Relaxed structures from a DFT study of O on As's site next to interstitial H in AlAs (F-43m)

They can include metastable forms, forms that only their symmetry keeps from distorting, and reference structures, such as a clean host or a free molecule. Many lattices were held, and may come from another functional. Learned potentials proposed many of the starting structures, and made any amorphous part.

A supercell with the defect (108 Al, 107 As, 1 H and 1 O atoms), relaxed in r2SCAN:
217
Lattice="0 0 17.0359 0 17.0361 0 -17.0361 0 0" pbc="T T T"
Al -8.529 2.834 0.002
Al -14.192 2.854 0.009
Al -11.353 5.683 0.001
Al -5.677 11.353 0.003
Al -8.544 14.182 0.004
Al -2.847 14.208 0.036
Al -5.744 16.997 0.039
As -15.744 1.43 1.283
As -1.455 4.096 1.266
As -1.405 15.74 1.297
As -9.949 1.418 1.422
As -4.314 1.366 1.448
As -12.769 4.264 1.428
As -7.102 4.253 1.418
As -15.633 7.081 1.413
As -9.935 7.103 1.421
As -4.25 7.075 1.405
As -12.797 9.942 1.416
As -7.095 9.932 1.422
As -1.423 9.937 1.417
As -15.642 12.808 1.401
As -9.964 12.772 1.423
As -4.264 12.77 1.432
As -12.811 15.636 1.4
As -7.147 15.584 1.452
Al -14.288 0.026 2.751
Al -11.361 2.84 2.846
Al -5.692 2.838 2.844
Al -0.011 2.831 2.802
Al -2.83 5.589 2.751
Al -14.202 5.677 2.838
Al -8.516 5.68 2.839
Al -11.366 8.526 2.832
Al -5.669 8.502 2.836
Al -0.008 8.508 2.832
Al -14.221 11.378 2.823
Al -8.527 11.354 2.837
Al -2.84 11.354 2.845
Al -11.39 14.208 2.828
Al -0.036 14.275 2.762
Al -2.847 17 2.828
Al -5.689 14.183 2.853
Al -8.544 17.033 2.854
As -12.829 1.413 4.212
As -1.431 1.416 4.241
As -4.252 4.248 4.246
As -15.634 4.253 4.24
As -1.436 7.048 4.208
As -15.63 9.945 4.247
As -1.419 12.814 4.221
As -15.642 15.635 4.228
As -7.101 1.411 4.26
As -9.932 4.257 4.262
As -12.782 7.103 4.254
As -7.092 7.093 4.262
As -9.943 9.937 4.259
As -4.256 9.927 4.262
As -12.795 12.782 4.254
As -7.107 12.768 4.268
As -9.964 15.613 4.264
As -4.264 15.604 4.267
Al -11.394 0.008 5.66
Al -0.015 0.007 5.668
Al -14.211 2.838 5.662
Al -8.506 2.839 5.681
Al -2.836 2.829 5.673
Al -11.357 5.683 5.671
Al -5.661 5.673 5.676
Al -0.009 5.672 5.664
Al -14.205 8.53 5.667
Al -8.515 8.518 5.676
Al -2.832 8.491 5.665
Al -11.366 11.365 5.671
Al -5.676 11.35 5.686
Al -0.013 11.377 5.659
Al -14.221 14.213 5.658
Al -8.527 14.199 5.682
Al -2.84 14.191 5.682
Al -5.677 17.033 5.683
As -15.624 1.42 7.093
As -9.932 1.411 7.082
As -4.257 1.418 7.102
As -12.782 4.26 7.083
As -7.077 4.252 7.104
As -1.421 4.255 7.097
As -15.626 7.104 7.083
As -9.934 7.098 7.096
As -4.246 7.086 7.108
As -12.781 9.943 7.093
As -7.096 9.933 7.103
As -1.423 9.94 7.096
As -15.63 12.789 7.091
As -9.943 12.777 7.099
As -4.256 12.774 7.109
As -12.797 15.62 7.094
As -7.095 15.614 7.104
As -1.423 15.619 7.099
Al -14.213 0.003 8.521
Al -8.503 0.003 8.529
Al -2.836 0.004 8.525
Al -11.337 2.846 8.486
Al -5.658 2.834 8.542
Al 0.001 2.839 8.517
Al -14.196 5.693 8.499
Al -8.5 5.681 8.511
Al -2.829 5.661 8.54
Al -11.353 8.526 8.51
Al -5.665 8.516 8.52
Al -0.004 8.512 8.524
Al -14.205 11.369 8.506
Al -8.515 11.36 8.518
Al -2.831 11.371 8.545
Al -11.366 14.204 8.51
Al -5.669 14.2 8.534
Al -0.008 14.204 8.528
As -12.741 1.416 9.897
As -1.416 1.421 9.946
As -15.607 4.267 9.923
As -9.926 4.261 9.923
As -12.775 7.108 9.928
As -7.083 7.095 9.941
As -9.934 9.94 9.938
As -4.246 9.928 9.95
As -15.626 9.953 9.931
As -12.782 12.782 9.933
As -7.092 12.774 9.943
As -9.935 15.615 9.933
As -7.067 1.412 9.972
As -4.227 4.234 9.983
As -1.403 7.067 9.969
As -1.436 12.828 9.988
As -15.633 15.623 9.955
As -4.25 15.631 9.961
Al -14.125 2.872 11.287
Al -11.332 5.697 11.339
Al -14.196 8.537 11.342
Al -11.353 -0.001 11.353
Al -5.632 0.004 11.423
Al -0.011 0.015 11.388
Al -8.517 2.837 11.354
Al -2.804 2.812 11.421
Al -17.015 5.634 11.402
Al -5.666 5.668 11.368
Al -8.5 8.525 11.355
Al -2.829 8.496 11.375
Al -11.357 11.365 11.352
Al -5.661 11.36 11.363
Al -0.009 11.372 11.363
Al -14.202 14.198 11.359
Al -8.516 14.197 11.356
Al -2.83 14.285 11.447
As -15.497 1.415 12.671
As -9.939 1.42 12.774
As -12.745 4.28 12.756
As -7.105 4.259 12.777
As -15.607 7.113 12.768
As -9.926 7.113 12.775
As -4.227 7.053 12.802
As -7.077 9.932 12.784
As -1.421 9.939 12.781
As -12.782 9.953 12.776
As -15.634 12.796 12.783
As -9.932 12.774 12.779
As -4.252 12.79 12.788
As -12.769 15.608 12.772
As -7.102 15.618 12.783
As -4.191 1.408 12.899
As -1.338 4.151 12.885
As -1.455 15.77 12.939
Al -16.707 2.833 14.203
Al -11.357 2.844 14.192
Al -5.697 2.838 14.198
Al -2.804 5.614 14.224
Al -14.125 5.748 14.164
Al -8.517 5.682 14.199
Al -11.337 8.55 14.19
Al -5.658 8.494 14.202
Al 0.002 8.518 14.197
Al -14.211 11.374 14.198
Al -8.506 11.354 14.197
Al -2.836 11.363 14.207
Al -11.361 14.189 14.196
Al -5.692 14.192 14.198
Al -0.011 14.234 14.204
Al -14.192 17.027 14.181
Al -8.529 17.034 14.202
Al -2.832 0.132 14.563
H -16.943 1.657 15.378
As -12.785 1.428 15.607
As -7.11 1.412 15.624
As -4.191 4.137 15.628
As -9.939 4.261 15.615
As -15.497 4.365 15.621
As -12.741 7.139 15.62
As -7.067 7.064 15.624
As -1.416 7.09 15.615
As -15.624 9.943 15.616
As -4.257 9.934 15.617
As -9.932 9.954 15.625
As -12.829 12.824 15.622
As -7.102 12.776 15.624
As -1.431 12.795 15.62
As -9.948 15.614 15.618
As -15.744 15.753 15.606
As -4.314 15.588 15.67
O -2.039 1.051 15.985
Al -0.335 0.372 16.664
Al -2.832 2.473 16.903
Al -11.372 0.008 17.028
Al -5.632 5.613 17.032
Al -0.012 5.648 17.021
Al -14.213 8.515 17.033
Al -8.503 8.507 17.033
Al -2.836 8.511 17.032
Al -11.394 11.376 17.028
Al -0.015 11.368 17.029
Al -14.288 14.285 17.01
